Calculated properties

compound & symmetry & functional & mean bond length at the Rb site for 3-fold coordination [Å] \\
\hline
RbHTe & P21/m & HSE06 hybrid DFT & 3.307 \\